## low-density amorphous InGaZnO4 (5.24 g/cm³), Ga atom (bonded to 4 O at 1.83 to 1.87 Å), defect-free, quenched sample 4
r2SCAN results
remark: such values missed their lab check; a learned potential made the glass
C_Q (e²qQ/h) of ⁷¹Ga: 11.7 MHz
quadrupole asymmetry parameter η: 0.51

## amorphous In-Ga-Zn oxide (In:Ga:Zn = 1:3:2), Ga atom (bonded to 4 O; 3.05 Å from the defect) at an O vacancy (charge 0; the missing O was bonded to 1 In, 1 Ga and 1 Zn; nearest metals Zn at 1.5 Å, Ga at 1.6 Å, In at 2.5 Å, Ga at 3.1 Å and Ga at 3.1 Å)
LAK on r²SCAN geometries results
remark: such values missed their lab check; a learned potential made the glass
C_Q (e²qQ/h) of ⁷¹Ga: 17.1 MHz

## In-Ga-Zn oxide (amorphous, 4:2:3 metal atomic ratio), Ga atom (neighbours O at 1.81, 1.84 and 1.85 Å; H at 1.63 Å; nearest metal Zn at 2.79 Å; 1.63 Å from the defect) at an O vacancy holding one H (charge +1; as H on metal; the missing O was bonded to 1 In, 1 Ga and 1 Zn; nearest metals Ga at 1.8 Å, In at 2.1 Å, Zn at 2.4 Å, In at 3.2 Å and Zn at 3.3 Å)
LAK on r²SCAN geometries results
remark: such values missed their lab check; a learned potential made the glass
C_Q (e²qQ/h) of ⁷¹Ga: -11.3 MHz
quadrupole asymmetry parameter η: 0.38

## non-crystalline Ga-Zn oxide of metal composition Ga:Zn = 2:1, Ga atom (bonded to 5 O at 1.84 to 2.19 Å), defect-free, quenched sample 1
r2SCAN results
remark: such values missed their lab check; a learned potential made the glass; the sign means little, as η is near 1
C_Q (e²qQ/h) of ⁷¹Ga: 15.1 MHz
quadrupole asymmetry parameter η: 0.96

## In-Ga-Zn oxide (amorphous, 2:1:1 metal atomic ratio), Ga atom (bonded to 5 O; to 4 O without the defect; 3.75 Å from the defect) at an O vacancy (charge +2; the missing O was bonded to 2 In and 1 Ga; nearest metals In at 2.2 Å, Ga at 2.9 Å, Zn at 3.2 Å, In at 3.4 Å and Ga at 3.8 Å)
LAK on r²SCAN geometries results
remark: such values missed their lab check; a learned potential made the glass; the sign means little, as η is near 1
C_Q (e²qQ/h) of ⁷¹Ga: -16.3 MHz

## In-Ga-Zn oxide (amorphous, 2:2:1 metal atomic ratio), Ga atom (bonded to 5 O; 2.71 Å from the defect) at interstitial H (charge +1; as a hydroxyl; nearest metals Ga at 2.5 Å, Ga at 2.5 Å, In at 2.6 Å, Ga at 2.7 Å and In at 3.1 Å)
LAK on r²SCAN geometries results
remark: such values missed their lab check; a learned potential made the glass
C_Q (e²qQ/h) of ⁷¹Ga: 14.1 MHz

## amorphous Ga2O3, Ga atom (bonded to 4 O at 1.81 to 1.86 Å), defect-free, quenched sample 3
LAK on r²SCAN geometries results
remark: such values missed their lab check; a learned potential made the glass; the sign means little, as η is near 1
C_Q (e²qQ/h) of ⁷¹Ga: 17.2 MHz

## In-Ga-Zn oxide (amorphous, 5:1:6 metal atomic ratio), Ga atom (bonded to 5 O; 3.97 Å from the defect) at interstitial H (charge -1; as a hydroxyl; nearest metals Zn at 2.1 Å, In at 2.4 Å, Zn at 2.5 Å, Zn at 2.6 Å and Zn at 2.9 Å)
r2SCAN results
remark: such values missed their lab check; a learned potential made the glass; the structure isn't a minimum in HSE06; it may ionize in a larger cell; metals trap two of the electrons, and in HSE06 such forms are almost never as stable as charge +1; includes a lasting rearrangement of the glass
C_Q (e²qQ/h) of ⁷¹Ga: 10.0 MHz
quadrupole asymmetry parameter η: 0.25

## non-crystalline Ga-Zn oxide of metal composition Ga:Zn = 5:1, Ga atom (bonded to 4 O; to 5 O without the defect; 2.22 Å from the defect) at an O vacancy holding two H (charge +2; as one H on metal and a hydroxyl; the missing O was bonded to 3 Ga; nearest metals Ga at 1.8 Å, Ga at 1.9 Å, Ga at 2.2 Å, Ga at 3.4 Å and Ga at 3.7 Å)
r2SCAN results
remark: such values missed their lab check; a learned potential made the glass
C_Q (e²qQ/h) of ⁷¹Ga: 23.3 MHz
quadrupole asymmetry parameter η: 0.78

## amorphous In-Ga oxide (In:Ga = 1:2), Ga atom (bonded to 4 O; to 6 O without the defect; 2.32 Å from the defect) at an O vacancy (charge 0; the missing O was bonded to 4 Ga; nearest metals Ga at 1.8 Å, Ga at 2.1 Å, Ga at 2.3 Å, Ga at 2.3 Å and Ga at 3.2 Å)
HSE06 on r²SCAN geometries results
remark: such values missed their lab check; a learned potential made the glass
C_Q (e²qQ/h) of ⁷¹Ga: 28.5 MHz

## amorphous In-Ga-Zn oxide (In:Ga:Zn = 1:1:4), Ga atom (bonded to 4 O; 3.49 Å from the defect) at an O vacancy holding one H (charge -1; as H on metal; the missing O was bonded to 1 In and 3 Zn; nearest metals Zn at 1.6 Å, Zn at 1.8 Å, In at 2.0 Å, Zn at 2.1 Å and Zn at 3.5 Å)
HSE06 on r²SCAN geometries results
remark: such values missed their lab check; a learned potential made the glass; it may ionize in a larger cell; metals trap two of the electrons, and in HSE06 such forms are almost never as stable as charge +1
C_Q (e²qQ/h) of ⁷¹Ga: 16.5 MHz

## In-Ga-Zn oxide (amorphous, 1:4:1 metal atomic ratio), Ga atom (bonded to 4 O and 1 H; to 5 O without the defect; 1.97 Å from the defect) at an O vacancy holding one H (charge +1; as H on metal; the missing O was bonded to 3 Ga; nearest metals Ga at 1.8 Å, Ga at 2.0 Å, Ga at 2.2 Å, Ga at 3.1 Å and Zn at 3.1 Å)
r2SCAN results
remark: such values missed their lab check; a learned potential made the glass
C_Q (e²qQ/h) of ⁷¹Ga: 19.7 MHz
quadrupole asymmetry parameter η: 0.80